First-principles data

Within DFT-HSE06, Au$_{2}$LuAgCl$_{6}$ in P-1 is found to have a calculated minimum direct band gap of 3.43 eV.